DFT results

rhombohedral GaInZnO$_4$ [R3m], tungsten substitutional on zinc, ordered cell, q = +4, no phonon-electron scattering, n$_{def}$ = 1e20 cm⁻³, isotropic average by PBEsol (partly with r2SCAN force constants) + T-matrix and Boltzmann transport (remark: the same calculation in r2SCAN missed its lab check on dopants that give free carriers; the defect's scattering is probably a little low; the real, disordered material conducts heat much less well) -> κ$_{lat}$ at 300 K with the defect modeled as a pure force-constant perturbation 15.7 W/m·K
TiCl$_4$ on O-precovered Ru(0001) (quarter monolayer, hcp hollows, 2×2 periodicity), coverage 0.99 per nm², reacted: split into TiCl3 (on O and Ru) and Cl (on Ru), 1 Ti-Cl bond opened by r2SCAN+rVV10 (remark: not checked against measurements; other products may be lower) -> energy of reactive adsorption from the gas phase, negative for exothermic adsorption -3.48 eV
diamond cubic Si, substitutional nitrogen, charge 0, spin 1/2, about C3v symmetry, nucleus: Si with 3 Si at 2.32 Å, with the most spin by hybrid DFT (HSE06) (remark: the isotropic part lacks core polarization) -> isotropic ²⁹Si hyperfine parameter A$_{iso}$ -227 MHz, anisotropic part b of the silicon-29 hyperfine interaction (where A∥ = a + 2b) -60.6 MHz
cluster of 4 Al atoms on α-cristobalite SiO$_2$(101) with 4.9 surface F per nm², non-reacted adsorption configuration by DFT (PBEsol) (remark: the same calculation in r2SCAN+rVV10 missed its lab check; rests on an intact structure that is metastable against reacting with the surface) -> energy of the heaped or upright form less the flat-lying form 0.03 eV
cyclo[CH(SiH$_2$)CHCHCHCH](ads) on CoSi(100), Co/Si-terminated by rev-vdW-DF2 (remark: this method missed its lab check) -> energy of formation from SiH$_4$(g), CH$_4$(g) and H$_2$(g) 3.38 eV
CH$_2$C(CH)NCH* → CHC(CH)NCH* + H* on the Si-terminated CoSi$_2$(111) surface by harmonic transition-state theory on RPBE//rev-vdW-DF2 -> log10(k$_1$/s⁻¹), forward step, T = 200 °C 4.4, log10(k$_1$/s⁻¹), forward step, T = 300 °C 6.0, log10(k$_1$/s⁻¹), forward step, T = 400 °C 7.1, log₁₀(k_−1/s⁻¹), reverse step, per site with θ = 1 for each reacting adsorbate, T = 300 °C 8.5
cubic Ir [Fm$\bar{3}$m], substitutional Ta (Ir site) at the 1/2⟨110⟩ dislocation of 60° character, b = 1/2⟨110⟩, ξ ∥ ⟨110⟩, (111) glide plane, defect repeated periodically every 8.1 Å along the line by RPBE on PBEsol geometries (remark: the same calculation in r2SCAN missed its lab check in other metals) -> binding energy to the dislocation (positive = attractive) 0.50 eV
freestanding ZrO$_2$ membrane with (001) faces and 6 cation layers, derived from the polar oIII polymorph (Pca2_1), c as the polar axis, negative surface decorated with H⁺ and positive surface with OH⁻, 1 of each per 1×2 cell of area 53 Å² by HSE06 on r2SCAN+rVV10 geometries (remark: not checked against measurements) -> energy of the parent bulk crystal relative to the bulk monoclinic (P21/c) phase 62.7 meV per cation